{"formula": "SrCaO2", "sg": "P4/mmm", "case": "at 4 GPa", "xc": "GGA-PBEsol", "remark": "without LO-TO splitting", "top zone-centre optical mode [cm⁻¹]": 395}
{"formula": "ZrTa2W3", "sg": "P2/m", "xc": "GGA-PBEsol", "volume per atom [Å³/atom]": 17.0}
{"formula": "TiCoGe", "sg": "P-62m", "xc": "BEEF-vdW", "electron spin polarization in an energy window around EF [%]": 16.25, "largest local spin magnetic moment μ_spin [μ_B]": 0.380}
{"formula": "AuCu3Zn4", "sg": "P4/mmm", "xc": "r2SCAN+SOC", "density of electronic states g(E) within roughly 0.2 eV on either side of the Fermi level [states/eV per atom]": 0.242}
{"formula": "Y3B2", "sg": "R-3m", "xc": "rVV10", "ΔHf [eV per atom]": 0.13}
{"formula": "Sc2HfSe4", "sg": "Cmmm", "xc": "GGA-PBEsol", "remark": "without LO-TO splitting", "top zone-centre optical mode [cm⁻¹]": 274}
{"formula": "Ag2AuSbTe4", "sg": "I-42m", "xc": "r2SCAN meta-GGA", "volume per atom [Å³/atom]": 32.8}
{"formula": "CaRh4P3", "sg": "P4/mmm", "xc": "PET-MAD-S 1.6 (machine-learned potential)", "remark": "without LO-TO splitting", "top zone-centre optical mode [cm⁻¹]": 385}
{"formula": "CaPtZnAl2", "sg": "I4mm", "xc": "HSE06 hybrid DFT", "calculated band gap [eV]": 0.00}
{"formula": "Cu2In4BiSbTe4", "sg": "C222", "xc": "r2SCAN meta-GGA", "minimum optical phonon frequency ω_min at the Γ point (imaginary modes negative) [cm⁻¹]": 30.96}
{"formula": "rubidium hexafluorotantalate(V)", "sg": "Fm-3m", "case": "+3% [111] uniaxial strain", "xc": "r2SCANh", "calculated lowest direct bandgap [eV]": 8.286}
{"formula": "Nb2ZnCl6", "sg": "C2/m", "xc": "HSE06+D3(BJ)", "bulk elastic modulus [GPa]": 41}
{"formula": "BaSrCaAs2", "sg": "Cmc21", "xc": "PET-OMAD-S (machine-learned potential)", "ΔHf [eV per atom]": -1.14}
{"formula": "OsPt5", "sg": "Cmmm", "xc": "AM05", "density of electronic states g(E) within roughly 0.2 eV on either side of the Fermi level [states/eV per atom]": 1.291}
{"formula": "molybdenum dinitride", "sg": "P63/mmc", "case": "at p = 5 GPa", "xc": "GGA-PBEsol", "calculated band gap [eV]": 1.08}
{"formula": "monoclinic aluminium niobate", "sg": "C2/m", "case": "(001) plane strained biaxially by +2%", "xc": "DFT-LDA", "calculated lowest direct bandgap [eV]": 3.619}